[r2SCAN+rVV10] HgRuCl6 (C2/m): electron mass (along [101]) = 6.4 m_e, electron mass (along [10−1]) = 14 m_e, electron mass (along b) = 27 m_e
[r2SCAN+rVV10] Cu2Al2Te3S (C2): electron mass (at 16° from c) = 0.24 m_e, electron mass (along b) = 0.25 m_e, electron mass (at 16° from the normal to the bc plane) = 0.31 m_e
[r2SCAN meta-GGA] Np2O9PbRb3 (P-3m1, trigonal): electron mass (in the ab plane) = 7.8 m_e
[r2SCAN+U] FeMg2O6Sb (P21/m, monoclinic): electron mass (at 10° from c) = 26 m_e, electron mass (at 10° from the normal to the bc plane) = 40 m_e